{"compound": "La2Y3LuO9", "space_group": "P3m1", "system": "-3.6% uniaxial strain along [0001]", "method": "DFT (r2SCAN)", "lattice parameter a [Å]": 3.778, "cell parameter along the c axis [Å]": 17.13, "mass per unit volume [g/cm3]": 6.773, "avg. NN distance r_NN [Å]": 2.313, "shortest O nearest-neighbour distance [Å]": 2.181, "distance from oxygen to the furthest atom in its first coordination sphere [Å]": 3.121}
{"compound": "RhNb8", "space_group": "Fmmm, no. 69", "method": "DFT (r2SCAN)", "density of electronic states g(E) within roughly 0.2 eV on either side of the Fermi level [states/eV per atom]": 0.882, "Hill-averaged shear modulus G_H [GPa]": 52.78, "VRH Young's modulus [GPa]": 144.9, "VRH Poisson's ratio": 0.372, "longitudinal sound velocity v_l (polycrystalline) [km s⁻¹]": 5.385, "S-wave velocity of the polycrystalline material [km s⁻¹]": 2.427}
{"compound": "La2ScAg", "space_group": "I4/mmm", "method": "PET-OMat-S (machine-learned potential)", "atomic volume [Å³ per atom]": 29}
{"compound": "AgNaIn2Te4", "space_group": "I-42m", "method": "DFT (r2SCAN)", "mass per unit volume [g/cm3]": 5.032, "avg. NN distance r_NN [Å]": 2.840, "lattice parameter a [Å]": 6.425, "cell parameter along the c axis [Å]": 13.92, "⟨d_NN⟩ (Na site, 4-fold coordination) [Å]": 2.984}
{"compound": "Sn3Ge7Pb6", "space_group": "R3m", "method": "MACE-MPA-0 (machine-learned potential)", "atomic volume [Å³ per atom]": 32}
{"compound": "UGa3", "space_group": "Pm-3m", "expt.": "ordered moment 0.95 μB (Cu3Au type, for U, 27 K, neutron diffraction)", "method": "hybrid DFT (HSE06)", "density of electronic states g(E) within roughly 0.4 eV on either side of the Fermi level [states/eV per atom]": 0.292, "maximum spin magnetic moment on a single atom [Bohr magnetons]": 2.314}
{"compound": "PbNiLuLi", "space_group": "F-43m, no. 216", "system": "+1.5% biaxial strain parallel to (001)", "method": "DFT (LDA)", "remark": "doubtful: the gap is so narrow that the bands may be inverted", "harmonic average of the effective mass of holes over crystal directions [m₀]": 0.219}
{"compound": "InAlCu10", "space_group": "P-62m, no. 189", "system": "+2% biaxial strain parallel to (0001)", "method": "DFT (r2SCAN)", "lattice parameter a [Å]": 4.599, "cell parameter along the c axis [Å]": 8.384, "mass per unit volume [g/cm3]": 8.403, "avg. NN distance r_NN [Å]": 2.562, "shortest Cu nearest-neighbour distance [Å]": 2.531, "distance from copper to the furthest atom in its first coordination sphere [Å]": 2.754}
{"compound": "Cd4S2SeTe", "space_group": "I-42m", "method": "B3LYP", "calculated energy gap [eV]": 1.8}
{"compound": "RuLaGe", "space_group": "P4/nmm, no. 129", "method": "DFT (r2SCAN)", "formation energy per atom [eV per atom]": -0.7}
{"compound": "Ni8AuAgSn2", "space_group": "P3m1", "method": "hybrid DFT (HSE06)", "atomic volume [Å³ per atom]": 13}
{"compound": "Ge4SeTe3", "space_group": "Cm", "method": "DFT (LDA)", "atomic volume [Å³ per atom]": 25}
{"compound": "MgLaCa", "space_group": "I4mm, no. 107", "method": "hybrid DFT (HSE06)", "calculated energy gap [eV]": 0.0}
{"compound": "HfLi2Cs2S4", "space_group": "C222, no. 21", "method": "DFT (PBEsol)", "atomic volume [Å³ per atom]": 28}
{"compound": "PdLaLi", "space_group": "P-62m, no. 189", "method": "PET-OMat-S (machine-learned potential)", "atomic volume [Å³ per atom]": 23}
{"compound": "Pd3Ir", "space_group": "Pm-3m, no. 221", "method": "SOGGA", "frequency of the lowest Γ-point optical mode (negative values denote imaginary frequencies) [cm-1]": 146.7}
{"compound": "Mo2Ti3C2N3", "space_group": "R3m, no. 160", "system": "external pressure of 12 GPa", "method": "PET-OMat-S (machine-learned potential)", "atomic volume [Å³ per atom]": 10}
{"compound": "tungsten mononitride (WN)", "space_group": "P63/mmc, no. 194", "method": "r²SCAN-L", "density of electronic states g(E) within roughly 0.2 eV on either side of the Fermi level [states/eV per atom]": 0.529}
{"compound": "Sn5SSe4", "space_group": "C2/m", "method": "WC", "formation energy per atom [eV per atom]": -0.5}
{"compound": "rhombohedral bismuth triselenide", "space_group": "R-3m, no. 166", "system": "uniaxial strain ∥ [11-20]: +1%", "expt.": "unstrained Bi2Se3 (rhombohedral, R-3m): band gap 0.3 eV (single crystal)", "method": "B3PW91", "calculated energy gap [eV]": 1.3}
{"compound": "Ta2Mo3", "space_group": "I4/mmm", "method": "HSEsol", "calculated energy gap [eV]": 0.0}
{"compound": "cubic calcium metasilicate perovskite", "system": "external pressure of 3 GPa", "method": "DFT (LDA)", "calculated smallest valence-to-conduction band gap at the same k-point [eV]": 5.727}
{"compound": "Bi2Zn2Ba", "space_group": "P-3m1, no. 164", "method": "PET-OMAD-S (machine-learned potential)", "formation energy per atom [eV per atom]": -0.3}
{"compound": "AlAg7", "space_group": "P-1, no. 2", "method": "DFT (r2SCAN)", "calculated energy gap [eV]": 0.0}